Simulation summary

Compound; Symmetry; System; Theory; Computed minimum direct band gap [eV]
La2LuAlO6; C2/m; +1.6% uniaxial strain along [001]; HSE06@PBE; 6.039